Compound & Case & Theory & Remark & Result \\
\hline
(101) surface of α-cristobalite SiO$_{2}$ with 4.9 Q³ silanols/nm² & band of the Mg-O stretch of OH2 bonded to Mg (one mode per cell) at the reacting site before the step Mg-O-H* + HfCl4 → Mg-O-HfCl3* + HCl (earlier: MgCp2 binds at O-H and loses Cp as CpH, then H2O replaces the grafted group's Cp with OH, releasing CpH), in-plane cell area of 1.6 nm² & rev-vdW-DF2 & such values missed their lab check in r2SCAN+rVV10; other bonds also changed, which the equation doesn't show; less sure, as it couples to atoms that were held & harm. freq. 427 cm^-1 \\
monoclinic hafnium(IV) oxide & vanadium at the Hf position, charge -1, spin 1, about C1 symmetry, nucleus: V with 7 O at 2.02 to 2.30 Å, part of the defect and with the most spin & DD-PBE0 on HSE06 geometries & - & N↑ − N↓ in the atom's Voronoi cell 1.888 electrons \\
alpha-aluminum(III) oxide & nearest-neighbor Zr$_{Al}$–H$_{i}$ pair, charge -2, spin 1, about C3 symmetry, nucleus: Zr with 1 H at 1.78 Å and 6 O at 2.15 to 2.26 Å, part of the defect and with the most spin & r2SCAN on HSE06 geometries & - & N↑ − N↓ in the atom's Voronoi cell 1.202 electrons \\
hydroxylated monoclinic ZrO2(-111), with 4.5 bridging OH per nm² & reaction O-H* + Ta(NMe2)5 → O-Ta(NMe2)4* + HNMe2 (first ligand exchange), 1.33 nm² cell & rev-vdW-DF2//r2SCAN+rVV10 & not checked against measurements & ΔE from infinitely separated reactants to infinitely separated products -1.29 eV; E$_{rxn}$ at the preferred site among those considered (non-interacting reactants to non-interacting products) -1.80 eV; ΔE (separated reactants → adsorbed products, before desorption) -2.04 eV; desorption energy of the gas-phase product 0.76 eV \\